Calculated properties

## substitutional In on an Al site near the amorphous Al2O3/amorphous InGa3Zn2O8 interface, 0.0 Å into the amorphous InGa3Zn2O8 from interface 2, at a site bonded to 4 O
HISS results
remark: one site in one model; a metastable level in HSE06; involves a charge at which the stack's own anions bond to each other; not converged with the cell's size; the same calculation in HSE06 missed its lab check
trap energy ET − EV for the +2/+1 transition, with respect to the a-InGa3Zn2O8 valence band: 1.74 eV

## substitutional Zn on an Hf site near the amorphous HfO2/amorphous InGa3Zn2O8 interface, 5.6 Å into the amorphous HfO2 from interface 2, at a site bonded to 7 O
TASK results
remark: one site in one model; the glass itself may hold the carrier; includes a wider rearrangement of the stack; involves a charge at which the stack's own anions bond to each other; not converged with the cell's size; the same calculation in HSE06 missed its lab check
trap energy ET − EV for the 0/-2 transition, with respect to the a-InGa3Zn2O8 valence band: 0.32 eV